DFT results

According to r2SCAN on HSE06 geometries, a Zn–Si defect pair ($\mathrm{Zn_{Ga}}$–$\mathrm{Si_{Ga}}$) in InGaZnO$_{4}$ (P2/m, #10) (row-wise ordering of Ga and Zn, pseudo-C1 defect with charge q = +1 and electron spin S = 1/2) has a net spin on all the Ga atoms of -0.01 electrons, a net spin on all the In atoms of -0.01 electrons, a net spin on all the O atoms of 0.95 electrons, a net spin on all the Si atoms of 0.00 electrons and a net spin on all the Zn atoms of 0.06 electrons.

At the r2SCAN on HSE06 geometries level, a vacancy on the Ga sublattice ($\mathrm{V_{Ga}}$) in beta-Ga$_{2}$O$_{3}$ (C2/m, #12) (charge state 0, total spin 1/2, Ga site with CN = 4 (avg. Ga–O 1.84 Å), point group ≈ C1) (remark: this charge is never the stable one) shows a net spin on all the Ga atoms of 0.00 electrons and a net spin on all the O atoms of 1.00 electrons.

According to DD-PBE0 on HSE06 geometries, a Li-for-Ga substitution ($\mathrm{Li_{Ga}}$) in wurtzite GaN (defect charge 0, total spin 1, approximate point group Cs) has a net spin on all the Ga atoms of -0.03 electrons, a net spin on all the Li atoms of 0.05 electrons and a net spin on all the N atoms of 1.98 electrons.